First-principles data

Formula  Symmetry  Case  Functional  Result
Co3Ni5Si8  Pm, no. 6  under uniaxial strain of +2% in the [001] direction  DFT (LDA)  density of states within about 0.4 eV of the Fermi level 0.351 states/eV per atom
YScTi2O6  P-3m1, no. 164  same cell size and shape as YScAl2O6  DFT-PBEsol  density of states within about 0.2 eV of the Fermi level 0.450 states/eV per atom; spin polarisation near the Fermi level 41.07 %; largest spin moment on one atom 0.320 μB